DFT results

compound & symmetry & theory & lowest optical vibration at Γ [cm⁻¹] & highest vibration at Γ, with the longitudinal shift [cm⁻¹] & mean frequency of the polar vibrations [cm⁻¹] \\
\hline
barium digermanide (BaGe2) & Pnma & r2SCAN+rVV10 & 45 & 290 & 95 \\